monoclinic ZrO2, (Sc_Zr + Cl_O) complex, charge -1, spin 1/2, on the O site with 3 Zr at a mean 2.09 Å, about C1 symmetry, nucleus: Zr with 7 O at 2.03 to 2.30 Å, 4.0 Å from the atom with the most spin by HSE06 hybrid DFT -> atomic spin population (Voronoi partitioning) 0.023 electrons, PAW-sphere s spin population of the atom 0.002 electrons, d-orbital spin population in the atom's PAW sphere 0.018 electrons
monoclinic HfO2, (W_Hf + Lu_Hf) complex, charge -1, spin 1, about C1 symmetry, nucleus: Hf with 7 O at 2.05 to 2.25 Å, 3.41 Å from the atom with the most spin by PBEsol on HSE06 geometries -> atomic spin population (Voronoi partitioning) 0.009 electrons
cubic Y2O3 (Ia-3), N on O's site next to a vacancy of O, charge +2, spin 1/2, about C1 symmetry, nucleus: Y with 5 O at 2.22 to 2.34 Å and 1 N at 2.39 Å, 2.39 Å from the atom with the most spin by PBEsol on HSE06 geometries -> atomic spin population (Voronoi partitioning) -0.002 electrons
alpha-quartz SiO2, (Zr_Si + Hf_Si) complex, charge -1, spin 1/2, about C1 symmetry, nucleus: Hf with 4 O at 1.92 to 1.95 Å, part of the defect, 3.06 Å from the atom with the most spin by HSE06 hybrid DFT (remark: a lower, rearranged state exists) -> atomic spin population (Voronoi partitioning) 0.217 electrons, PAW-sphere s spin population of the atom 0.004 electrons, PAW-sphere p spin population of the atom 0.009 electrons, d-orbital spin population in the atom's PAW sphere 0.098 electrons
rutile SnO2 (P42/mnm), Sc on Sn's site, charge 0, spin 1/2, about Cs symmetry, nucleus: Sn with 6 O at 2.05 to 2.07 Å, 4.84 Å from the atom with the most spin, mean of 2 alike by DD-PBE0 on HSE06 geometries -> atomic spin population (Voronoi partitioning) 0.000 electrons
zinc-blende GaP, Cr_Ga, charge -2, spin 5/2, about Td symmetry, nucleus: P with 4 Ga at 2.35 to 2.36 Å, 9.74 Å from the atom with the most spin, mean of 12 alike by r2SCAN on HSE06 geometries -> atomic spin population (Voronoi partitioning) 0.003 electrons
4H-SiC, Al_Si, 4H polytype, charge 0, spin 1/2, on the hexagonal site of Si, about C1 symmetry, nucleus: C with 4 Si at 1.89 to 1.90 Å, 6.25 Å from the atom with the most spin by r2SCAN on HSE06 geometries (remark: the cell is far too small for this state; sensitive to the k-mesh) -> atomic spin population (Voronoi partitioning) 0.039 electrons
α-Al2O3 (R-3c), (F_O + F_O) complex, charge -1, spin 1/2, about C1 symmetry, nucleus: O with 4 Al at 1.80 to 2.06 Å, 2.97 Å from the atom with the most spin by r2SCAN on HSE06 geometries (remark: this charge is never the stable one) -> atomic spin population (Voronoi partitioning) 0.065 electrons
wurtzite GaN (P63mc), (Mn_Ga + Li_Ga) complex, charge 0, spin 1, about Cs symmetry, nucleus: Mn with 4 N at 1.71 to 1.84 Å, part of the defect and with the most spin by PBEsol on HSE06 geometries -> atomic spin population (Voronoi partitioning) 1.754 electrons
wurtzite AlN (P63mc), C on N's site next to O on N's site, charge -1, spin 1/2, about Cs symmetry, nucleus: N with 4 Al at 1.87 to 1.90 Å, 1.9 Å from the atom with the most spin, mean of 2 alike by r2SCAN on HSE06 geometries (remark: this charge is never the stable one) -> atomic spin population (Voronoi partitioning) 0.052 electrons
zinc-blende SiGe, (O_i + P_Ge) complex, an ordered alloy, charge 0, spin 1/2, about Cs symmetry, nucleus: Ge with 4 Si at 2.40 to 2.41 Å, 7.86 Å from the atom with the most spin, mean of 4 alike by r2SCAN on HSE06 geometries (remark: this charge is never the stable one; probably depends on the cell's size; sensitive to the k-mesh) -> atomic spin population (Voronoi partitioning) 0.009 electrons
HfZrO4 (Pc), La on Zr's site next to a vacancy of O, polar orthorhombic phase, Hf and Zr in alternate (001) planes, charge 0, spin 1/2, on the O site with 1 Hf and 2 Zr at a mean 2.11 Å, about C1 symmetry, nucleus: Hf with 6 O at 2.04 to 2.20 Å, with the most spin by DD-PBE0 on HSE06 geometries -> atomic spin population (Voronoi partitioning) 0.250 electrons
monoclinic Ga2O3, Pd_Ga, charge -1, spin 1, on the Ga site with 6 O at a mean 2.00 Å, about Cs symmetry, nucleus: Pd with 6 O at 2.12 to 2.24 Å, part of the defect and with the most spin by r2SCAN on HSE06 geometries -> atomic spin population (Voronoi partitioning) 1.379 electrons
zinc-blende GaAs (F-43m), Si on As's site next to a vacancy of As, charge -1, spin 1/2, about C1 symmetry, nucleus: Ga with 3 As at 2.48 to 2.49 Å, with the most spin by PBEsol on HSE06 geometries (remark: this charge is never the stable one) -> atomic spin population (Voronoi partitioning) 0.334 electrons
zircon-type HfSiO4, (H_i + La_Hf) complex, charge +1, spin 1/2, about C1 symmetry, nucleus: Si with 4 O at 1.60 to 1.65 Å, 1.65 Å from the atom with the most spin by r2SCAN on HSE06 geometries (remark: the defect's images may have set the spin's place) -> atomic spin population (Voronoi partitioning) -0.009 electrons
Si-I, (S_Si + Bi_Si) complex, charge 0, spin 1/2, about Cs symmetry, nucleus: Si with 4 Si at 2.36 to 2.37 Å, 5.87 Å from the atom with the most spin, mean of 2 alike by r2SCAN on HSE06 geometries (remark: probably depends on the cell's size) -> atomic spin population (Voronoi partitioning) 0.008 electrons